Simulation summary

Task: estimate the PET-MAD-S 1.6 (machine-learned potential) result for tetragonal Al2In3AsSb4 in I-4m2 (remark: without LO-TO splitting).
Answer: highest-frequency Γ mode without LO–TO splitting 327 1/cm

Task: estimate the optPBE-vdW result for Ni(Cu) in cubic Cu4RhCa in F-43m (1 out of 16).
Answer: N(E) within ~0.4 eV of EF 0.502 states/eV per atom

Q: What does HSE06+D3 give for a two-dimensional structure of monoclinic In2S3 in Cm (N = 3 layers)?
A: The theoretical min. direct gap is 2.267 eV.
In the lab, bulk In2S3 (β, tetragonal, spinel type, I41/amd) shows a smallest direct gap of 2.03 eV.

Task: estimate the r2SCAN+rVV10 result for In(Pd) in orthorhombic PdZrSi in Pnma (1 out of 8).
Answer: theoretical electronic gap between occupied and empty levels 0.000 eV

Task: estimate the DFT-PBEsol result for the (110) surface of Nb3IrPt2 in P4/mmm (4.0 Å film).
Answer: work function φ 4.39 eV

Q: What does DFT (LDA) give for Ni(Pt) (next to 2 Pt, 4 Si, 4 Ti and 2 Zr) in orthorhombic Pt2TiZrSi2 in Pmc2_1 (1 out of 8) (remark: doubtful: the average over energy may be far from the value at the Fermi level itself, and can even change the other way)?
A: The N(E) within ~0.4 eV of EF is 0.415 states/eV per atom.

Task: estimate the PET-OMAD-S (machine-learned potential) result for Al(i)^{0} in tetragonal Al2Ga5InN8 in P-4m2 (vs. pure elements, 32 atoms/cell).
Answer: formation energy 4.80 eV

Task: estimate the r2SCAN+D3(BJ)-ATM result for tetragonal ZnLiFrPo2 in I-4m2 (remark: doubtful: it includes the strain energy of another functional's geometry).
Answer: enthalpy of formation -0.84 eV atom⁻¹

Task: estimate the DFT-HSE06 result for rhombohedral Al3Co4Si in R3.
Answer: theoretical Eg 0.00 eV

Q: What does BLYP give for V(Y)^{0} in tetragonal In3Sc2YN6 in P4/mmm (48 atoms/cell) (remark: doubtful)?
A: The net μ_spin per cell is 0.486 Bohr magnetons and the maximum local spin moment is 0.038 Bohr magnetons.

Task: estimate the DFT-r2SCAN result for V(Pt)^{0} (site 1 of 5) in tetragonal Pt12TaSc3 in P4/mmm (vs. pure elements, 32 atoms/cell).
Answer: formation energy 2.29 eV

Q: What does DFT-r2SCAN give for Ni(Al)^{0} in tetragonal Al2CuNiIr2Ti2 in P-4m2 (32 atoms/cell)?
A: The average nearest-neighbor outward relaxation at the defect site is 0.028 angstrom and the maximum atomic displacement in the host lattice is 0.088 angstrom.

Q: What does DFT (LDA) give for a two-dimensional structure of monoclinic SnNiTiS3 in P2_1/m (1-layer)?
A: The theoretical Eg is 0.00 eV.

Task: estimate the PET-OMat-S (machine-learned potential) result for the monoclinic LaSe2 (0 0 1) surface in P2_1/c (8.4 Å slab).
Answer: surface formation energy 0.58 J/m2

Q: What does DFT-PBEsol give for TaNb4 in I4/m?
A: The N(E) within ~0.4 eV of EF is 1.382 states/eV per atom.

Q: What does HSE12+SOC give for the (010) surface of MgOsO4 in Cmmm (9.7 Å film) (remark: doubtful: it includes the strain energy of another functional's geometry)?
A: The surface formation energy is 0.75 J/m2.